With DFT-r2SCAN, we obtain for monoclinic Nb$_5$Ru$_4$B [P2/m] a magnetic moment per atom of 0.00 μB per atom.
With r2SCAN+rVV10, we obtain for tetragonal In$_2$SnO$_2$ [I4/mmm] a mean atomic volume of 18.4 A^3/atom.
Calculations on BiRuF7 [P212121] with r2SCAN+rVV10 (remark: the magnetic order is undecided) yield a magnetic moment per atom of 0.00 μB per atom.
Calculations on trigonal Mg$_2$Ti(CN$_2$)N$_2$ [P$\bar{3}$m1] with r2SCAN+rVV10 yield a mean atomic volume of 9.9 A^3/atom.
With DFT-HSE06, we obtain for PbMg2O4 [R3m] a theoretical VBM–CBM gap of 1.57 eV.
With DFT-r2SCAN, we obtain for a tetragonal Fe$_4$Ir(120) slab [I4/m] a surface energy per unit area of 2.70 J m⁻².
With HSEsol, we obtain for tetragonal RbAuCl$_3$ [I4/mmm] a magnetic moment per atom of 0.00 μB per atom.
With PBEsol+DMFT at 600 K with J = 0.2 eV, paramagnetic, we obtain for KBaNbMoO6 [Fddd] (j: 0.2, double counting: following, bands: pbesol, kelvin: 600) an energy gap from paramagnetic DMFT of 0.0 eV, a m*/m$_{band}$ (DMFT) of 1.45, a coefficient of the T-linear electronic heat capacity per formula unit in DMFT of 19.5 mJ/(mol K²), a largest dynamically screened local magnetic moment along a single axis in the paramagnetic phase (DMFT) of 0.47 Bohr magnetons and a largest instantaneous local magnetic moment along one axis from DMFT of 1.63 Bohr magnetons.
With DFT-r2SCAN, we obtain for Sc3TiO2N2 [P4/mmm] a mean atomic volume of 10.7 A^3/atom.
Calculations on CaCrSb [P4/nmm] with r2SCAN+rVV10 yield a magnetic moment per atom of 0.00 μB per atom.
Calculations on tetragonal Ti$_2$ReIr [P4/mmm] with DFT-r2SCAN yield a mean atomic volume of 14.8 A^3/atom.
Calculations on La2SbTe2 [Ibam] with r2SCAN+rVV10 yield a magnetic moment per atom of 0.00 μB per atom.
Calculations on monoclinic Ru$_2$VO$_4$F$_2$ [P2$_1$/c] with r2SCAN+U yield a theoretical density of 6.04 g/cc and a signed distance to the hull of all other phases (positive above) of 97 meV atom⁻¹.
With DFT-r2SCAN, we obtain for Ga2Hf2TaTi [No. 115] a mean atomic volume of 18.3 A^3/atom.
Calculations on triclinic BaAlO$_2$(O$_2$) [P1] with DFT-r2SCAN yield a theoretical VBM–CBM gap of 0.65 eV.
Calculations on rhombohedral AlB$_3$C$_3$ [R$\bar{3}$c] with DFT-HSE06 yield a theoretical VBM–CBM gap of 1.24 eV.